| formula | case | theory | remark | thermochemical threshold at 0 K [eV] |
|---|---|---|---|---|
| gas-phase dissociative ionization e⁻ + WPhF5 → WPhF4 + F⁺ + 2 e⁻ | - | r2SCAN-D4//ωB97X-D3(BJ) | not checked against measurements | 21.97 |
| dissociative electron attachment to gas-phase As(SH) giving SH⁻ and As | - | B2GP-PLYP-D3(BJ)//ωB97X-D3(BJ) | not checked against measurements | 0.26 |
| gas-phase dissociative ionization e⁻ + TiF3(NMe2) → TiF3⁺ + NMe2 + 2 e⁻ | - | ωB97M-V//ωB97X-D3(BJ) | not checked against measurements | 12.48 |
| the gas-phase dissociative ionization e⁻ + GeCp(OH) → GeCp + OH⁺ + 2 e⁻ | - | r2SCAN-D4//ωB97X-D3(BJ) | not checked against measurements | 17.24 |
| dissociation of an isolated CoI2 molecule into CoI and I⁻ upon capture of a free electron | - | PBE0-D3(BJ)//ωB97X-D3(BJ) | not checked against measurements | 0.03 |
| gas-phase dissociative ionization e⁻ + SiCl(NMe2)2 → SiCl(NMe2)⁺ + NMe2 + 2 e⁻ | - | PBE0-D3(BJ)//ωB97X-D3(BJ) | not checked against measurements | 10.42 |
| gas-phase HfO(OH)⁺ production via e⁻ + HfO(OH)2 → HfO(OH)⁺ + OH + 2e⁻ | - | CCSD(T)//ωB97X-D3(BJ) | not checked against measurements | 12.41 |
| the gas-phase dissociative electron attachment e⁻ + CClBr → CCl + Br⁻ | - | CCSD(T)//ωB97X-D3(BJ) | not checked against measurements | -0.68 |
| gas-phase DEA channel InCl2(NSi2H6) + e⁻ → InCl2 + NSi2H6⁻ | - | CCSD(T)//ωB97X-D3(BJ) | not checked against measurements | 0.33 |
| gas-phase dissociative ionization e⁻ + Ni(EtCp)F → NiF + EtCp⁺ + 2 e⁻ | - | B2GP-PLYP-D3(BJ)//ωB97X-D3(BJ) | not checked against measurements; a ground state's spin is unsure | 10.94 |
| H atom elimination from gaseous CF3CH=CF2 upon electron capture to leave the CF3CCF2⁻ anion | parent molecule: 1,1,3,3,3-pentafluoropropene | B2GP-PLYP-D3(BJ)//ωB97X-D3(BJ) | not checked against measurements | 2.03 |
| gas-phase dissociative ionization e⁻ + Al(SiMe3)Cl → Al(SiMe3)⁺ + Cl + 2 e⁻ | - | r2SCAN-D4//ωB97X-D3(BJ) | not checked against measurements | 10.70 |